Simulation summary

Na2PtH4 in I4/mmm, no. 139 was studied in r²SCAN+rVV10, where its bulk modulus equals 28 GPa.